DFT results

[r²SCAN+rVV10] 6-cation-layer free-standing (10-10) slab of hexagonal wurtzite AlN (P63mc), 3×2 cell with bare faces: 1 Sc substituted for Al, 92 Å² cell, dopant layer = outermost cation layer (remark: not checked against measurements): mean Sc ECoN = 2.9, mean distance from Sc to its bonded neighbours = 2.006 angstrom, avg. Sc partial charge (Bader) = 1.86 e, mean change of the bond vectors well away from the dopants = 0.00 angstrom